Within PET-OMAD-S+D3(BJ) (machine-learned potential), BiSbSe3 (R3m) is found to have a K0 of 49 GPa.